First-principles data

SiC (P6₃mc, hexagonal), Fe_Si at the Si core of the basal-plane 90° Shockley partial dislocation, 4H polytype, Burgers vector 1/3⟨1-100⟩, line along ⟨11-20⟩, glide plane (0001), core structure: glide set, with the double-period reconstruction, one defect per 12.3 Å of line; HSE06 on r²SCAN geometries (remark: the same calculation in r2SCAN missed its lab check in Si); segregation energy to the dislocation with EF at VBM + 0.6 eV, sign chosen so that positive means attraction 2.44 eV; segregation energy to the dislocation with EF at VBM + 2.91 eV, sign chosen so that positive means attraction 1.20 eV
BAs (F-43m), O on As's site at the As core of the 30° Shockley partial, Burgers vector 1/6⟨112⟩, line along ⟨110⟩, glide plane (111), core structure: glide set, with its core atoms paired along the line, one defect per 13.5 Å of line; r2SCAN (remark: this method missed its lab check in Si; includes the potential of a charged line, which depends on the cell); segregation energy to the dislocation for charge state -1, sign chosen so that positive means attraction 2.62 eV
InP (F-43m), Mn on In's site at the In core of the 90° Shockley partial, Burgers vector 1/6⟨112⟩, line along ⟨110⟩, glide plane (111), core structure: glide set, with the double-period reconstruction, one defect per 16.7 Å of line; dielectric-dependent r²SCAN hybrid on r²SCAN geometries (remark: the same calculation in r2SCAN missed its lab check in Si; includes the potential of a charged line, which depends on the cell); dislocation binding energy (positive = attractive), EF at 64% of the gap above the VBM, charge +1 at the core and -1 in the bulk 0.28 eV
Si (Fd-3m, cubic), interstitial platinum atom at a 90° Shockley partial dislocation, Burgers vector 1/6⟨112⟩, line along ⟨110⟩, glide plane (111), core structure: glide set, with the single-period reconstruction, one defect per 15.4 Å of line; dielectric-dependent r²SCAN hybrid on r²SCAN geometries (remark: the same calculation in r2SCAN missed its lab check; the clean core has a lower form, which was corrected for); segregation energy to the dislocation for charge state 0, sign chosen so that positive means attraction 1.21 eV